{"formula": "Ca3Rb2Br8", "sg": "C2/m, no. 12", "xc": "r2SCAN+rVV10 shifted to the HSE06 gap", "E_onset (direct absorption, α = 1/μm) [eV]": 5.90, "calculated absorption onset energy minus bandgap [eV]": 0.13, "E_onset (direct absorption, α = 10/μm) [eV]": 6.48, "absorption coefficient at 589 nm from direct transitions [per μm]": 0.00, "theoretical maximum power conversion efficiency of a 0.5 μm thick solar cell from direct absorption [%]": 0.0}
{"formula": "BaTiNiAs2", "sg": "I-4m2", "xc": "DFT-r2SCAN", "bandgap pressure coefficient αP [meV/GPa]": -12.2, "calculated dE_g/d ln V [eV]": 0.83, "calculated direct-gap volume deformation potential aV [eV]": 1.42, "bulk modulus [GPa]": 68.0}
{"formula": "MgCu2SiTe3S", "sg": "Cm, no. 8", "xc": "r2SCAN+rVV10", "density of states effective mass for electrons [m0]": 0.45, "CB effective density of states at 300 K [per cm³]": 7.6e+18, "energy separation between the two lowest conduction bands [eV]": 0.38, "hole mass [m0]": 0.58, "valence band DOS mass [m0]": 0.93, "VB effective density of states at 300 K [per cm³]": 2.2e+19}
{"formula": "C20H14F2O3", "sg": "P-1, no. 2", "xc": "r2SCAN+rVV10 shifted to the HSE06 gap", "E_onset (direct absorption, α = 1/μm) [eV]": 3.96, "calculated absorption onset energy minus bandgap [eV]": 0.01, "E_onset (direct absorption, α = 10/μm) [eV]": 4.08, "absorption coefficient at 589 nm from direct transitions [per μm]": 0.00, "theoretical maximum power conversion efficiency of a 0.5 μm thick solar cell from direct absorption [%]": 0.0}
{"formula": "Mo4O11", "sg": "P1, no. 1", "xc": "DFT-HSE06", "calculated direct band gap [eV]": 0.63}
{"formula": "Y4GeSiC", "sg": "Cmcm", "xc": "DFT-HSE06", "calculated band-gap energy [eV]": 0.0}
{"formula": "MnH2C6O4S", "sg": "C2/c, no. 15", "xc": "r2SCAN+rVV10", "hole effective mass at 16 degrees from the direction perpendicular to the ab plane [m0]": 17}
{"formula": "HfIn2BaF8", "sg": "P2/m, no. 10", "xc": "r2SCAN shifted to the HSE06 gap", "refractive index n (λ → ∞)": 1.74, "ε_inf": 3.02, "refractive index at 589 nm": 1.80, "long-wavelength birefringence": 0.092, "Δn(589 nm)": 0.137, "reciprocal dispersive power": 16}
{"formula": "Ga2CoY8", "sg": "C2/m, no. 12", "xc": "DFT-r2SCAN", "largest sphere-integrated spin magnetisation [μ_B]": 1.48}
{"formula": "ThAg2", "sg": "P6/mmm", "xc": "DFT-r2SCAN", "color coordinate L*": 85, "color coordinate a*": -1, "CIE b*": 11, "metric chroma C*ab": 11}
{"formula": "MnSb2Te4", "sg": "C2/m, no. 12", "xc": "r2SCAN+rVV10", "spacing between the uppermost valence band and the next one of like spin [eV]": 0.06}
{"formula": "V4O7F5", "sg": "P1, no. 1", "xc": "r2SCAN+U", "E_hull [meV atom⁻¹]": 37, "theoretical density [g/cm^3]": 3.38}
{"formula": "In3Cu", "sg": "Pnma, no. 62", "xc": "DFT-r2SCAN", "N(EF) [per eV per atom]": 0.36}
{"formula": "Mg4Ca3Ge4", "sg": "Immm, no. 71", "xc": "DFT-r2SCAN", "rigidity modulus [GPa]": 41.5, "elastic modulus [GPa]": 98.5, "Poisson ratio": 0.19, "theoretical density [g/cm^3]": 3.43, "bulk modulus [GPa]": 52.5, "universal anisotropy index A^U": 0.37}
{"formula": "ZnCoLa2N", "sg": "P4/mmm, no. 123", "xc": "DFT-r2SCAN", "color coordinate L*": 79, "color coordinate a*": -1, "CIE b*": 2, "metric chroma C*ab": 2}
{"formula": "B2 HgLa", "xc": "DFT-r2SCAN", "partial DOS of La 5d states at EF per eV and La atom": 1.54, "partial DOS of La 4f states at EF per eV and La atom": 0.14, "partial DOS of Hg 5d states at EF per eV and Hg atom": 0.037}
{"formula": "MgTi3S6", "sg": "P-3m1", "xc": "r2SCAN+rVV10", "V/N [Å^3/atom]": 18}
{"formula": "Rb3Nd2AcSe6", "sg": "C2/m", "xc": "r2SCAN+rVV10", "remark": "4f levels left out", "calculated band-gap energy [eV]": 2.4}
{"formula": "In5Ag2Mg4", "sg": "P2/m, no. 10", "xc": "DFT-r2SCAN", "resistivity–mean free path product along the worst axis [×10⁻¹⁶ Ω m²]": 15.9}
{"formula": "Cs2NaCmCl6", "sg": "Fm-3m, no. 225", "xc": "r2SCAN+rVV10", "spin splitting between the valence band edges [eV]": 0.54, "CBM offset between the two spin channels [eV]": 1.04}
{"formula": "Hf3CoB7", "sg": "Cmcm", "xc": "DFT-r2SCAN", "density of states at the Fermi energy including spin-orbit interaction [per eV per atom]": 0.26, "cohesive energy per atom with spin-orbit coupling (SOC) [eV atom⁻¹]": 6.84}
{"formula": "ZnTlKF4", "sg": "I4mm, no. 107", "xc": "DFT-r2SCAN", "calculated direct band gap with SOC [eV]": 4.19}
{"formula": "ZnCs2F4", "sg": "I4/mmm, no. 139", "xc": "DFT-r2SCAN", "electron mass m* in the basal (ab) plane [m0]": 0.48, "c-axis electron effective mass [m0]": 0.46}
{"formula": "Au3Ca4Ge", "sg": "Pmm2, no. 25", "xc": "DFT-r2SCAN", "5d-projected electron count per Au site in the occupied bands": 9.8, "normalized first moment of the occupied Au 5d projected density of states about EF [eV]": -4.73, "4s-projected electron count per Ge site in the occupied bands": 1.8, "normalized first moment of the occupied Ge 4s projected density of states about EF [eV]": -8.09, "4p-projected electron count per Ge site in the occupied bands": 3.9, "normalized first moment of the occupied Ge 4p projected density of states about EF [eV]": -1.73}
{"formula": "AlRhLa2", "sg": "Amm2, no. 38", "xc": "DFT-r2SCAN", "44 component of the elastic stiffness tensor in Voigt notation [GPa]": 30.9, "55 component of the elastic stiffness tensor in Voigt notation [GPa]": 10.6, "66 component of the elastic stiffness tensor in Voigt notation [GPa]": 14.3}
{"formula": "PaCaLiS4", "sg": "Imma, no. 74", "xc": "r2SCAN+rVV10", "effective mass of electrons along the crystallographic b axis [m0]": 3.1, "conduction-band effective mass along a [m0]": 12}
{"formula": "GaCr4GeN2", "sg": "P-6m2, no. 187", "xc": "DFT-r2SCAN", "V/N [Å^3/atom]": 12}
{"formula": "Na3CaCO7P", "sg": "P21/m, no. 11", "xc": "r2SCAN shifted to the HSE06 gap", "refractive index along the b axis at 589 nm": 1.51, "index of refraction at 17° to the a-axis for a wavelength of 589 nm": 1.57, "refractive index at 589 nm at 16° to the c axis": 1.58}
{"formula": "Ga5Rh2Ba", "sg": "Immm, no. 71", "xc": "DFT-r2SCAN", "ε2^inter(3 eV)": 7.4, "ε2^inter(5 eV)": 7.5}
{"formula": "V2OF5", "sg": "P1, no. 1", "xc": "r2SCAN+U", "average Bader volume per V atom [Å3]": 7.3, "average Bader volume per O atom [Å3]": 14.8, "average Bader volume per F atom [Å3]": 14.0}
{"formula": "Ag3K2CsP2", "sg": "R-3m, no. 166", "xc": "r2SCAN+rVV10", "5p-projected electron count per Cs site in the occupied bands": 6.0, "band center ε_5p − E_VBM of occupied Cs states [eV]": -9.30, "3p-projected electron count per K site in the occupied bands": 6.0, "band center ε_3p − E_VBM of occupied K states [eV]": -14.47, "4d-projected electron count per Ag site in the occupied bands": 9.8, "band center ε_4d − E_VBM of occupied Ag states [eV]": -4.22}
{"formula": "C7H4N3OTl", "sg": "P21/c, no. 14", "xc": "r2SCAN+rVV10", "formation enthalpy [eV atom⁻¹]": 0.1}